free-standing (101) slab of polar orthorhombic (Pca21) HfO$_2$ with 8 cation layers, c as the polar axis, 3 O removed from each side per 36 Å² cell, 2 F added for every O removed by r2SCAN+rVV10 (remark: not checked against measurements; it may have no barrier to the lower form; only metastable) → polar displacement in the film's middle as a share of the bulk's (along the bulk's direction) 63 %, polar displacement of the cations relative to the anions in the film's middle (toward the positive face) 0.097 Å
freestanding (0001)-oriented film of wurtzite GaN (P63mc, 3 cation layers thick), 3 H⁺ on the negative surface balanced by as many OH⁻ on the positive surface, adsorbed in a 35 Å² (2×2) cell by r2SCAN+rVV10 (remark: not checked against measurements) → polar displacement in the film's middle as a share of the bulk's (along the bulk's direction) 117 %, polar displacement of the cations relative to the anions in the film's middle (in-plane magnitude) 0.031 Å, polar displacement of the cations relative to the anions in the film's middle (toward the positive face) 0.746 Å
free-standing (111) slab of polar orthorhombic (Pca21) Hf$_{0.5}$Zr$_{0.5}$O$_2$ with 10 cation layers, polar axis: c, ordering: alternate Hf and Zr planes, adsorbates: none by r2SCAN+rVV10 (remark: not checked against measurements) → polar displacement in the film's middle as a share of the bulk's (along the bulk's direction) 76 %, polar displacement of the cations relative to the anions in the film's middle (in-plane magnitude) 0.224 Å, polar displacement of the cations relative to the anions in the film's middle (toward the positive face) 0.059 Å
free-standing (011) slab of polar orthorhombic (Pca21) ZrO$_2$ with 8 cation layers, polar axis: c, surface substitution: O by NH, 3 per face, cell area: 38 Å² by r2SCAN+rVV10 (remark: not checked against measurements) → polar displacement in the film's middle as a share of the bulk's (along the bulk's direction) 31 %, polar displacement of the cations relative to the anions in the film's middle (in-plane magnitude) 0.091 Å